| compound | system | theory | remark | lowest-formation-energy charge state across the whole amorphous InGaZn$_4$O$_7$ band gap [e] |
|---|---|---|---|---|
| interstitial Li atom in the vicinity of the a-Al$_2$O$_3$/a-InGaZn$_4$O$_7$ interface | 1.3 Å into the amorphous Al2O3 from interface 1, bonded to 4 O at charge +1 | HSE06 | one site in one model; shallow levels aren't counted | 1 |
| interstitial Ga near the interface of amorphous HfO2 on amorphous InGaZn4O7 | 1.0 Å into the amorphous InGaZn4O7 from interface 2, bonded to 5 O at charge +3 | TASK | one site in one model; shallow levels aren't counted; includes a wider rearrangement of the stack; the defect moves or rebonds away from this site | 3 |